Simulation summary

Compound	System	Theory	Remark	Log10 of the net rate per site in s⁻¹, ignoring competing reactions (150 °C)	Log10 of the net rate per site in s⁻¹, ignoring competing reactions (250 °C)	Log10 of the net rate per site in s⁻¹, ignoring competing reactions (350 °C)
amorphous SiO2 with 4.1 OH per nm²	reaction [C4H10O3P]* + Mo(CO)6 → [C4H10O3P]Mo(CO)5* + CO at a full inhibitor layer of butylphosphonic acid (bound by BuPO3H2 + OH* → PC4H10O3* + H2O; 3.4 per nm²), 1.45 nm² cell, gas at 10 Pa	transition-state theory on optB88-vdW//r²SCAN+rVV10	not checked against measurements; an unconfirmed saddle; one patch of a glass that a learned potential made; the separated products may be too high; the slab has a lower form; with estimated vibrations	-5.4	-4.3	-3.5